## tetragonal Sr$_{2}$Au$_{2}$Bi in P4/mbm, tetragonal
r²SCAN+rVV10 results
abs. cross section per particle volume (small sphere in water, 400–700 nm): 26 μm²/μm³
abs. cross section per particle volume (small sphere in water, 700–1350 nm): 6.2 μm²/μm³

## rhombohedral La$_{3}$Y$_{3}$ScSe$_{8}$ in R$\bar{3}$m, rhombohedral
r²SCAN+rVV10 results
λ$_{dip}$ (reflectance): 470 nm
reflectivity at the dip: 10 %

## Sr2Rh4PtB4 in Fmmm
r2SCAN results
Sr 4d PDOS at E$_{F}$ (states/eV/Sr atom): 0.062
Rh 4d PDOS at E$_{F}$ (states/eV/Rh atom): 0.092
Pt 5d PDOS at E$_{F}$ (states/eV/Pt atom): 0.11
B 2p PDOS at E$_{F}$ (states/eV/B atom): 0.082

## orthorhombic Ba$_{2}$YGaTe$_{5}$ in Cmc2$_{1}$, orthorhombic
r²SCAN+rVV10 shifted to the HSE06 gap results
static refractive index n(0): 2.75
electronic dielectric constant: 7.54
real refractive index (589 nm): 2.97
Δn (long-wavelength limit): 0.131
birefringence value (Δn) at λ = 589 nm: 0.192
photon energy at which the direct absorption coefficient reaches 1 μm⁻¹: 1.23 eV

## rhombohedral La$_{5}$Mg in R32, rhombohedral
r2SCAN results
number of 5d electrons per lanthanum atom in filled states: 2.4
lanthanum 5d band centre (filled states only, Fermi level at zero): -0.93 eV
number of 4f electrons per lanthanum atom in filled states: 0.1
lanthanum 4f band centre (filled states only, Fermi level at zero): -0.61 eV

## tetragonal V$_{2}$MnNiIr$_{2}$Al$_{2}$ in P$\bar{4}$m2, tetragonal
r2SCAN results
average Bader volume per V atom: 9.5 Å^3
average Bader volume per Mn atom: 12.5 Å^3
average Bader volume per Ni atom: 13.8 Å^3
average Bader volume per Ir atom: 24.9 Å^3
average Bader volume per Al atom: 5.5 Å^3

## orthorhombic Ca$_{2}$Ni$_{3}$Sn$_{2}$ in Pmma, orthorhombic
r2SCAN results
average Bader volume per Ca atom: 15.0 Å^3
average Bader volume per Ni atom: 17.1 Å^3
average Bader volume per Sn atom: 31.2 Å^3

## cubic Cr$_{2}$CoGe in F$\bar{4}$3m, cubic
r2SCAN results
rigidity modulus: 60.1 GPa
Young's modulus of elasticity: 156 GPa
negative ratio of transverse to axial strain: 0.30
crystal density: 7.76 g/cm³
bulk modulus B: 131 GPa
elastic anisotropy index Aᵁ: 2.5

## hexagonal RaTcO$_{3}$ in P6$_{3}$/mmc, hexagonal
r2SCAN results
energy above the convex hull: 0.0 meV atom⁻¹
cohesive energy per atom: 5.58 eV per atom
crystal density: 8.53 g/cm³
formation energy E$_{f}$ calculated with spin–orbit coupling (SOC): -2.332 eV per atom

## tetragonal Y$_{4}$NiAg$_{3}$ in P4/mmm, tetragonal
r2SCAN results
number of 4d electrons per yttrium atom in filled states: 2.2
yttrium 4d band centre (filled states only, Fermi level at zero): -1.89 eV
number of 3d electrons per nickel atom in filled states: 8.9
nickel 3d band centre (filled states only, Fermi level at zero): -1.69 eV
number of 4d electrons per silver atom in filled states: 9.7
silver 4d band centre (filled states only, Fermi level at zero): -5.26 eV

## monoclinic C$_{6}$H$_{4}$BO$_{2}$Cl in C2/c, monoclinic
r²SCAN+rVV10 results
single-crystal elastic constant C46: 0.8 GPa

## tetragonal Ba$_{4}$SnP in P4/mmm, tetragonal
r2SCAN results
distance between the nearest barium and phosphorus atoms: 3.40 angstrom
distance between the nearest barium and tin atoms: 3.56 angstrom